DFT results

amorphous HfO2 bearing 6.7 OH groups per square nanometer, O atom (bonded to C, and to 2 Hf of the surface) of intact adsorbed MeCHO, surface coverage 0.84 nm⁻² | r2SCAN on r2SCAN+rVV10 geometries (remark: one small patch, and a learned potential made the glass; a bond of the surface opens) | Bader charge of O (ground state) -1.26 e | Bader charge of O (with the core hole, counting its charge) -0.74 e | adsorbate's gain of Bader electrons with the core hole (which overstates the charge transfer) 0.33
monoclinic ZrO2 (space group P21/c), zirconium-site rhodium (Rh(Zr)), spin magnetic moments of 1 and 0 μB in charge states -4 and -5, respectively, metastable in charge state -5 | DFT (r2SCAN) (remark: one charge is never the lowest (negative U); it has rearranged away from the named sites; one charge would lose its carrier to a band; from an extrapolated curve; such values missed their lab check) | relaxation energy (charge -5, from the geometry of charge -4) 1.52 eV
the gas-phase dissociative electron attachment e⁻ + Si(nPr)F3 → SiF3 + nPr⁻ | ωB97M-V//ωB97X-D3(BJ) (remark: not checked against measurements) | thermochemical threshold energy at 0 K 4.34 eV
Ti-doped polar orthorhombic HfO2 (Pca2₁) with Ti on 12.5% of cation sites, biaxially strained (-2%) (001) film, one Hf28Ti4O64 special quasi-random supercell, monodomain state, direction 1 the long axis and direction 3 the polar axis, with P measured from fluorite | DFT-PBEsol (remark: not checked against measurements) | elastic constant C44 89 GPa | elastic constant C55 99 GPa | elastic constant C66 147 GPa
Si2H6 on unpassivated C54-TiSi2(001), coverage 0.64 × 10¹⁴ cm⁻², molecular state | RPBE (remark: not checked against measurements; may include a relaxation of the slab itself; partly dissociated, with a bond stretched by over 18%; the thin slab distorts; the surface is metastable, as it has a lower form; at best metastable, as a reacted form is lower in r2SCAN+rVV10) | adsorption energy (negative if bound) -0.63 eV
a-GaF3, reaction Ga* + 3 F* + 3 SiCl4(g) → Ga vacancy + GaCl3(g) + 3 SiFCl3(g) at a top Ga atom (originally bonded to 5 F), periodic surface cell, 1.39 nm² in area | rev-vdW-DF2//r2SCAN+rVV10 (remark: r2SCAN+rVV10 missed its lab check on which materials etch; one site of one small amorphous model) | overall reaction energy per atom removed -0.09 eV
a-HfF4, reaction HfBr* + F* + HBr(g) → HfBr2* + HF(g) at a top Hf atom (originally bonded to 6 F), periodic surface cell, 1.39 nm² in area | r2SCAN+rVV10 (remark: not checked against measurements; one site of one small amorphous model) | reaction energy of the ligand's uptake 0.27 eV
the reaction CCHCHC* → CCHCC* + H* on Rh(211) | harmonic transition-state theory on rev-vdW-DF2 (remark: this method missed its lab check on barriers) | log10 of the forward rate constant in s⁻¹ (200 °C) 3.1 | log10 of the forward rate constant in s⁻¹ (300 °C) 5.0 | log10 of the forward rate constant in s⁻¹ (400 °C) 6.3 | log10 of the backward rate constant in s⁻¹ (300 °C, per site at unit coverages) 7.8